Calculated properties

Crystal	Space group	Method	Conduction-band effective mass [m₀]
calcium scandium oxide (Ca3Sc2O6)	I4/mmm	HSE06 hybrid DFT	1.42